DFT results

| Compound | Symmetry | Case | Theory | Result |
|---|---|---|---|---|
| InGa2P3 | P3m1 | - | DFT-PBEsol | density 4.406 g/cm³; mean distance to the nearest neighbour 2.380 Å; lattice constant a 3.945 Å; lattice constant c 9.707 Å; mean distance from the P site to its 4 nearest neighbours 2.421 Å |
| ordered Sc₀.₇₅In₀.₂₅N | No. 11 | under uniaxial strain of +1.5% in the [100] direction | DFT-PBE | volume 12.0 Å³/atom |